Simulation summary

crystal, case, theory, remark, result
the gas-phase reaction GaF3 + H2S → GaF2(SH) + HF, -, transition-state theory on r2SCAN-D4//PBE0-D3(BJ), not checked against measurements; the saddle lies below the separated products; the reactants first form a complex; the barrier from the reactants' complex may be much higher; at the collision or kT/h limit, "lg(k′/s⁻¹) at 200 °C and 100 Pa coreactant partial pressure, pseudo-first-order 6.9; lg(k′/s⁻¹) at 300 °C and 100 Pa coreactant partial pressure, pseudo-first-order 6.8"
amorphous 10:1:1 indium-gallium-zinc oxide, "O atom (bonded to 4 In; 2.52 Å from the defect) at interstitial H (charge +1; as a hydroxyl; nearest metals In at 2.5 Å, In at 2.7 Å, Zn at 2.7 Å, In at 2.9 Å and In at 3.1 Å)", HSE06 on r2SCAN geometries, such values missed their lab check; a learned potential made the glass, oxygen-17 quadrupolar coupling C_Q 1.63 MHz
a-InGaO (In:Ga = 3:1), "18 Ga atoms, no defects, quench #3", LAK on r2SCAN geometries, such values missed their lab check; a learned potential made the glass, "average absolute nuclear quadrupole coupling constant C_Q of ⁷¹Ga across all sites 17.1 MHz; mean abs(C_Q) of ⁷¹Ga (15 sites, Ga–O CN = 4) 17.7 MHz; mean abs(C_Q) of ⁷¹Ga (3 sites, Ga–O CN = 5) 14.0 MHz"
decomposition of adsorbed Rh(CH3)F5 to adsorbed RhF5 and adsorbed CH3 on the Rh(111) surface, -, optB88-vdW//rev-vdW-DF2, this method puts whole depositions too far uphill, reaction energy with each species adsorbed separately -0.41 eV
tetragonal (P42/nmc) ZrO2 doped with 37.5 at.% Ti (cation basis), "0 GPa, Zr20Ti12O64 quasirandom supercell, single configuration", r2SCAN+rVV10, "the tetragonal cell is distorted, and is tetragonal only on average", average Bader charge per Ti atom 2.35 e; average Bader charge per Zr atom 2.69 e; average Bader charge per O atom -1.28 e
pristine (001) facet of anatase TiO2, "etch step CHF3(g) → CF2 (near the surface, with no covalent bond to it) + F (on 1 Ti) + H (on 1 O) (CHF3 breaking its C-F bond), 1.28 nm² supercell", ωB97M-V//r2SCAN+rVV10, not checked against measurements; a higher saddle may lie on the way; the saddle covers only a later part of the step; the saddle covers only part of the step, reverse barrier 0.40 eV
gas-phase reaction SiHF3 → SiF2 + HF, -, transition-state theory on CCSD(T)//PBE0-D3(BJ) with Lindemann falloff, the same calculation in ωB97M-V missed its lab check on main-group rates, log10 of the rate constant in s⁻¹ at 300 °C in 100 Pa of N2 -20.2
CaTiO3 perovskite, "epitaxial (110) film, 0% in-plane biaxial strain, P-1 symmetry, axes apc ≤ bpc", DFT (LDA), not checked against measurements, cell parameter a 3.758 angstrom; b 3.774 angstrom; lattice parameter c 3.767 angstrom; V/Z 53.42 Å^3; average bond angle at the anions bridging octahedra 153.1 °; maximum deviation of the cell angles from 90° 0.5 °
5L-WS2 in the AbA BcB AbA BaB AcA configuration, "registry given bottom first, anions in caps", optB86b-vdW, not checked against measurements, cell parameter a (kept at the isolated-layer value) 3.168 angstrom; areal binding energy per interlayer interface 25.18 meV/Å^2; change in electrostatic potential from the bottom vacuum to the top vacuum -57.3 mV; 2D sheet polarization normal to the plane (positive toward the top) -0.507 pC/m
amorphous 1:2:1 indium-gallium-zinc oxide, "Ga atom (neighbours O at 1.85, 1.92, 1.93 and 2.03 Å; H at 1.67 Å; nearest metal Zn at 2.84 Å; 1.67 Å from the defect) at interstitial H (charge -1; as H on metal; nearest metals Ga at 1.7 Å, Zn at 1.7 Å, Ga at 2.5 Å, Zn at 2.7 Å and Ga at 3.0 Å)", DFT-r2SCAN, such values missed their lab check; a learned potential made the glass; usually not the lowest form at this charge; includes a lasting rearrangement of the glass, C_Q (e²qQ/h) of ⁷¹Ga -9.1 MHz; electric field gradient asymmetry parameter 0.13
(2×1)-reconstructed Si(100) surface with each dimer atom capped by one H, "C atom (in CH3In; bonded to 3 H and In) of reacted InMe3 (split into CH3In (on Si) and 2 × CH3 (on Si)), coverage 0.85 × 10¹⁴ cm⁻²", r2SCAN ΔSCF on r2SCAN+rVV10 geometries, not checked against measurements; other products may be lower, C 1s core-level shift relative to C bonded to 3 H and In in gas-phase InMe3 -1.03 eV; initial-state part of the C 1s shift (relative to C bonded to 3 H and In in gaseous InMe3) 0.80 eV; final-state (screening) part of the C 1s shift (relative to C bonded to 3 H and In in gaseous InMe3) -1.83 eV
amorphous In-Zn oxide (In:Zn = 1:2), O atom (of those within 4 Å) whose 1s level changes most at an O vacancy (charge 0), HSE06 on r2SCAN geometries, such values missed their lab check; a learned potential made the glass; some sites may ionize in a larger cell; some sites aren't minima in HSE06; some sites include a lasting rearrangement of the glass, "average absolute ¹⁷O quadrupole coupling constant C_Q for 8 sites 3.85 MHz; minimum absolute nuclear quadrupole coupling constant C_Q of oxygen-17 among 8 sites 1.62 MHz; unsigned ¹⁷O QCC (C_Q), max. over 8 sites 5.87 MHz; 1σ scatter of absolute ¹⁷O C_Q values over 8 sites 1.64 MHz"